Simulation summary

| compound | case | theory | remark | result |
|---|---|---|---|---|
| F-Si(100)(2×1) with one Si-F bond on each dimer atom | one impact of a neutral 35 eV Ar atom, incident along the normal, on a line that passes 1.31 Å from Si 2.5 Å below the top and 0.63 Å from Si 3.9 Å below the top, slab at 0 K, depths below the host's highest atom, negative above it | r2SCAN molecular dynamics | one trajectory, not a mean | potential energy gained by the system at time 31.4 fs 2.10 eV; potential energy gained by the system at time 36.7 fs 4.85 eV; potential energy gained by the system at time 59.6 fs 18.33 eV; potential energy gained by the system at time 69.5 fs 14.59 eV; potential energy gained by the system at time 237.8 fs 16.80 eV; potential energy gained by the system at time 360.8 fs 13.08 eV |
| pristine W(110) | one impact of a neutral 35 eV Ar atom, 0° off normal, aimed 0.1 Å from the uppermost W, initial line of flight 0.10 Å from top W and 1.48 Å from W at depth 2.1 Å, T_sub = 0 K, depth w.r.t. the uppermost host atom (+ below, − above) | r2SCAN molecular dynamics | one trajectory, not a mean | potential energy gained by the system at time 1 fs -0.03 eV; potential energy gained by the system at time 6 fs -0.03 eV; potential energy gained by the system at time 11 fs 0.09 eV; potential energy gained by the system at time 16 fs 0.95 eV; potential energy gained by the system at time 21.3 fs 10.96 eV; potential energy gained by the system at time 26.1 fs 29.46 eV |
| pristine Pt(111) | one impact of a neutral 4 eV Xe atom, 45° off-normal incidence, aimed along a line 1.53 Å from one top-layer Pt atom and 1.54 Å from another, substrate temperature 0 K, depths relative to the highest substrate atom, negative above it | r2SCAN molecular dynamics | one trajectory, not a mean | potential energy gained by the system at time 466.3 fs 0.68 eV |
| H-terminated Si0.5Ge0.5(100)-(2×1) (one H per dimer atom) after addition of 2.4 HCl per nm² | recoil ejection of GeH2 from the surface, one run with GeH2 recoiling as a unit at an initial 5.174 eV along the outward normal, bound to the surface by 2 Ge–Ge bonds, its Ge starting 3.11 Å below the uppermost atom, 1.22 nm² supercell at 0 K | r2SCAN molecular dynamics | - | potential energy gained by the system at time 16.19 fs 0.94 eV; potential energy gained by the system at time 31.59 fs 2.20 eV; potential energy gained by the system at time 53.59 fs 3.39 eV; potential energy gained by the system at time 91.53 fs 3.70 eV; potential energy gained by the system at time 146.98 fs 3.92 eV; potential energy gained by the system at time 196.54 fs 3.62 eV |
| rearranged form of amorphous SiO2 with F | one impact of a neutral 25 eV H atom, incident along the normal, aimed at a point 0.1 Å from the highest Si atom, on a line that passes 0.89 Å from F 0.8 Å above the top and 0.10 Å from Si 0.4 Å below the top, slab at 0 K, depths below the host's highest atom, negative above it | r2SCAN molecular dynamics | one trajectory, not a mean; a learned potential made the glass | potential energy gained by the system at time 52.6 fs 1.57 eV |
| chlorinated monoclinic HfO2(-111), with 2.3 terminal Cl and 6.9 bridging Cl per nm² | one impact of a neutral 25 eV Ar atom, incident along the normal, on a line that passes 0.48 Å from Cl 1.1 Å above the top and 1.72 Å from Hf 0.6 Å below the top, slab at 0 K, depths below the host's highest atom, negative above it | r2SCAN molecular dynamics | one trajectory, not a mean | potential energy gained by the system at time 390.7 fs 8.05 eV |